First-principles data

electron-impact ion-pair formation from gas-phase HfCl$_4$(PH$_3$) producing HfCl$_4$⁻ and PH$_3$⁺ by ωB97M-V//ωB97X-D3(BJ) (remark: not checked against measurements) => 0 K thermochemical limit for the reaction 9.04 eV
gas-phase dissociative electron attachment e⁻ + MoCp(OMe) → Mo(OMe)⁻ + Cp by ωB97M-V//ωB97X-D3(BJ) (remark: not checked against measurements) => 0 K thermochemical limit for the reaction 3.47 eV
the gas-phase dissociative ionization e⁻ + CH3CF2 → CF2 + CH3⁺ + 2 e⁻, parent molecule: 1,1-difluoroethyl radical by B2GP-PLYP-D3(BJ)//ωB97X-D3(BJ) (remark: not checked against measurements) => 0 K thermochemical limit for the reaction 12.38 eV
H⁻ + CH3CHFCH2⁺ (rearranged) ion-pair channel of gas-phase CH3CHFCH3 under electron impact, parent molecule: 2-fluoropropane by CCSD(T)//ωB97X-D3(BJ) (remark: not checked against measurements) => 0 K thermochemical limit for the reaction 10.58 eV
electron-induced loss of a singly charged chlorine cation from gas-phase TaF$_2$Cl$_2$ leaving neutral TaF$_2$Cl and 2 free electrons by ωB97M-V//ωB97X-D3(BJ) (remark: not checked against measurements) => 0 K thermochemical limit for the reaction 17.16 eV
gas-phase dissociative electron attachment e⁻ + Y(vinyl)Cl2 → YCl2⁻ + C2H3 by ωB97M-V//ωB97X-D3(BJ) (remark: not checked against measurements) => 0 K thermochemical limit for the reaction 2.00 eV
gas-phase dissociative ionization e⁻ + MoCl5(NHtBu) → MoCl5⁺ + NHtBu + 2 e⁻ by PBE0-D3(BJ)//ωB97X-D3(BJ) (remark: not checked against measurements; the neutral has a lower form) => 0 K thermochemical limit for the reaction 10.52 eV
the gas-phase dissociative ionization e⁻ + W(tBu)F5 → WF5 + tBu⁺ + 2 e⁻ by B2GP-PLYP-D3(BJ)//ωB97X-D3(BJ) (remark: not checked against measurements) => 0 K thermochemical limit for the reaction 8.59 eV
H⁻ production by DEA to gas-phase BHCl with BCl as the neutral fragment by CCSD(T)//ωB97X-D3(BJ) (remark: not checked against measurements) => 0 K thermochemical limit for the reaction 1.85 eV
ion-pair production in the gas phase (e + CF$_3$NF$_2$ → NF$_2$CF$_2$⁺ + F⁻ + e), parent molecule: pentafluoromethylamine by ωB97M-V//ωB97X-D3(BJ) (remark: not checked against measurements) => 0 K thermochemical limit for the reaction 10.69 eV
gas-phase dissociative electron attachment e⁻ + MoCl3(OtBu) → MoCl3⁻ + OtBu by PBE0-D3(BJ)//ωB97X-D3(BJ) (remark: not checked against measurements) => 0 K thermochemical limit for the reaction 1.01 eV
gas-phase dissociative electron attachment e⁻ + Si(vinyl)F → SiF⁻ + C2H3 by PBE0-D3(BJ)//ωB97X-D3(BJ) (remark: not checked against measurements) => 0 K thermochemical limit for the reaction 2.62 eV